Computed values

dissociation of adsorbed BCl2 into adsorbed BCl and Cl on W(110) / RPBE//rev-vdW-DF2 / activation barrier from the adsorbed reactant 0.05 eV
dissociation of adsorbed PH2 into adsorbed PH and H on Co(0001) / r2SCAN+rVV10//rev-vdW-DF2 (remark: the same calculation in rev-vdW-DF2 missed its lab check; the saddle is mainly another motion than the bond's breaking) / activation barrier from the adsorbed reactant 0.12 eV
dissociation of adsorbed CH3CH(CH3)CH(CH3)CH3 into adsorbed CH3CH(CH3)C(CH3)CH3 and H on Ru(10-11) / RPBE//rev-vdW-DF2 (remark: the reactant is unbound in this method, so this means little) / activation barrier from the adsorbed reactant 1.11 eV
cyclo[C(CHCH3)CHCHCHCH]* → cyclo[C(CHCH2)CHCHCHCH]* + H* on Ir(111) / rev-vdW-DF2 (remark: this method missed its lab check) / activation barrier from the adsorbed reactant 0.69 eV / energy of the transition state relative to the gas-phase reactant -2.99 eV
the reaction CH3N(CH2)CH3* → CH3N(CH2)CH2* + H* on Mo(110) / rev-vdW-DF2 (remark: this method missed its lab check) / activation barrier from the adsorbed reactant 0.63 eV
reaction HF* → F* + H* on Si/Ti-terminated C54-TiSi2(131) (axes a < b < c) / optB88-vdW//rev-vdW-DF2 (remark: the same calculation in rev-vdW-DF2 missed its lab check) / activation barrier from the adsorbed reactant 0.00 eV / energy of the transition state relative to the gas-phase reactant -0.82 eV
reaction Ni(CH3CH(CH3)NC(CH2)NCH(CH3)CH3)(iPr-amd)* → Ni(iPr-amd)* + CH3CH(CH3)NC(CH2)NCH(CH3)CH3* on Ni/Si-terminated NiSi(111), iPr-amd: N,N'-diisopropylacetamidinate / r2SCAN+rVV10//rev-vdW-DF2 (remark: the same calculation in rev-vdW-DF2 missed its lab check; the barrier may be far too high, as the path may not begin at the reactant's lowest pose) / activation barrier from the adsorbed reactant 0.80 eV
RuH2(PF3)2(a) → RuH(PF3)2(a) + H(a) on the Al-terminated (100) face of RuAl / RPBE//rev-vdW-DF2 / activation barrier from the adsorbed reactant 1.38 eV
elementary step CH2NH2(ad) → CH2(ad) + NH2(ad) on TiSi(210) terminated by Si atoms (axis order b < c < a) / rev-vdW-DF2 (remark: this method missed its lab check) / activation barrier from the adsorbed reactant 1.00 eV
reaction Cu(acac)2* → Cu(CH3C(O)CHC(CH2)O)(acac)* + H* on Al-terminated θ-CuAl2(001) precovered with 3.8 CH3 per nm², 1.83 nm² cell, acac: acetylacetonate / rev-vdW-DF2 (remark: this method missed its lab check on clean surfaces' barriers; the surface itself rearranges; it may split as it lands; the search may have missed a lower arrangement of the layer) / activation barrier from the adsorbed reactant 0.95 eV
CHCHCHC* → CCHCHC* + H* on N/Ti-terminated TiN(100) / RPBE//rev-vdW-DF2 / activation barrier from the adsorbed reactant 1.84 eV
the reaction Ta(HBr)(NH)* → Ta(NH)* + HBr* on N-terminated ε-TaN(10-11) / rev-vdW-DF2 (remark: this method missed its lab check) / activation barrier from the adsorbed reactant 0.15 eV
the reaction Rh(CH3NC(CH3)NCH2)* → Rh* + CH3NC(CH3)NCH2* on Al/Rh-terminated RhAl(110) / r2SCAN+rVV10//rev-vdW-DF2 (remark: the same calculation in rev-vdW-DF2 missed its lab check; an earlier saddle may be higher) / activation barrier from the adsorbed reactant 0.41 eV
the reaction NH3* → NH2* + H* on Si-terminated PtSi(011) (axes b < a < c) / rev-vdW-DF2 (remark: this method missed its lab check) / activation barrier from the adsorbed reactant 0.86 eV / energy of the transition state relative to the gas-phase reactant -0.32 eV
dissociation of adsorbed CH into C and H adatoms on Rh(111) with 4.0 preadsorbed C atoms per nm², supercell area of 1.01 nm² / r2SCAN+rVV10//rev-vdW-DF2 (remark: the same calculation in rev-vdW-DF2 missed its lab check on clean surfaces' barriers; the slab's lower magnetic state isn't used) / activation barrier from the adsorbed reactant 1.29 eV / reverse activation barrier from the separately adsorbed products 0.62 eV / energy of the transition state less that on the clean surface, both relative to the gas 0.65 eV
the reaction Mo(NH2)Br3* → Mo(NH)Br3* + H* on Mo/N-terminated β-Mo2N(001) / rev-vdW-DF2 (remark: this method missed its lab check) / activation barrier from the adsorbed reactant 1.25 eV